First-principles data

Calculations on a surface Ir atom (bonded to H and 9 Ir; 1.2 Å below the adsorbate-free surface's top heavy atom) beside reacted SiH3(NEt2) (split into C4H11NSi (on Ir and O), OH (with O from the slab, with no bond to the surface) and H (on Ir)) on Ir(111)-(2×2) with 0.25 ML of O in fcc sites (adsorbate coverage of 0.98 per nm²) with r2SCAN ΔSCF on r2SCAN+rVV10 geometries (remark: its lab check passed, but had no case like this; other products may be lower) yield an Ir 4f7/2 BE (vs. E$_{F}$, one-point calibration to experiment) of 60.45 eV, a XPS chemical shift of Ir 4f7/2 from the substrate component of -0.36 eV, an initial-state Ir 4f7/2 chemical shift referenced to the substrate signal of -0.52 eV and a final-state component of the Ir 4f7/2 CLS (referenced to the substrate line) of 0.16 eV.